V₅O₁₂ [P2₁/c] | r2SCAN+U | second-order elastic constant C44: 29.6 GPa | second-order elastic constant C55: 28.3 GPa | second-order elastic constant C66: 44.6 GPa | second-order elastic constant C15: 7.5 GPa | second-order elastic constant C25: 9.3 GPa | second-order elastic constant C35: 2.3 GPa
BaCr10O15 [Cmce] | r2SCAN+U | largest sphere-integrated spin magnetic moment: 2.77 μB | total energy of the lowest non-AM ordering minus that of the lowest AM ordering: -2.8 meV per magnetic atom